## Heusler MgNi2Sn
PBEsol results
density of states within about 0.2 eV of the Fermi energy: 0.496 states/eV per atom
Fermi-surface average of vF: 6.500 10⁵ m/s

## VWN in No. 129
LDA results
density of states within about 0.2 eV of the Fermi energy: 0.439 states/eV per atom